DFT results

TiO2(001) (anatase, hydroxylated, terminal OH at 4.7 nm⁻²), Cl atom (bonded to Si; one of 2 alike) of intact adsorbed SiCl4, coverage 0.78 per nm²
functional: HSE06 ΔSCF on r2SCAN+rVV10 geometries
remark: its lab check passed, but had no case like this; the real surface's full reconstruction is left out
Cl 2p3/2 core-level binding energy (CLBE, from the surface's pre-adsorption vacuum level, aligned to one measured peak): 205.12 eV

a-HfO2 with OH coverage of 6.7 nm⁻², Cl atom (in Cl2Hf; bonded to Hf, and to Hf of the surface) of the adsorbed product of the step O-H* + O-HfCl3* → (O)2HfCl2* + HCl (earlier: HfCl4 binds at O-H and loses Cl as HCl), coverage 0.84 per nm²
functional: PBEsol ΔSCF on r2SCAN+rVV10 geometries
remark: its lab check passed, but had no case like this; one small patch, and a learned potential made the glass; the product may have lower forms
Cl 2p3/2 core-level binding energy (CLBE, from the surface's pre-adsorption vacuum level, aligned to one measured peak): 203.16 eV

p(2×2)-O/Ir(111) (0.25 ML, fcc hollow), Cl atom (bonded to Ir of the surface) of reacted WOCl4 (split into Cl3OW (on Ir and O) and Cl (on Ir)), coverage 0.98 per nm²
functional: r2SCAN ΔSCF on r2SCAN+rVV10 geometries
remark: its lab check passed, but had no case like this; other products may be lower
BE(Cl 2p3/2) relative to the Fermi edge with single-line experimental calibration: 196.82 eV

NH/TiN(111) (1 ML, bulk-continuation N sites), Cl atom (in Cl2Ti; bonded to Ti; accepting an H bond from N; one of 2 alike) of the adsorbed product of the step N-TiCl3* + H → N-TiCl2* + HCl (earlier: TiCl4 binds at N-H and loses Cl as HCl), coverage 1.08 per nm²
functional: RPBE ΔSCF on r2SCAN+rVV10 geometries
remark: its lab check passed, but had no case like this; an idealized termination; the product may have lower forms
BE(Cl 2p3/2) relative to the Fermi edge with single-line experimental calibration: 198.32 eV